DFT results

Q: What does B3LYP-D4/C-PCM with no outer waters give for [Ga(NCS)(H2O)5]2+ (solvent: water) (octahedral, singlet, ligand bound by 1 N; ligand, in any protonation state: thiocyanate)?
A: The Ga–N(ligand) bond length is 1.912 Å, the shortest bond distance between gallium and an aqua ligand is 2.021 Å and the length of the longest gallium–water bond is 2.031 Å.